Computed values

crystal  symmetry  functional  DOS near EF (about ±0.2 eV) [states/eV per atom]  GH [GPa]  Young's modulus E in the Hill approximation [GPa]  C11 [GPa]  C12 [GPa]  C13 [GPa]
yttrium palladium silicide Y2Pd5Si2  P4/mmm  DFT (PBEsol)  0.332  62.38  163.9  200.9  109.8  119.0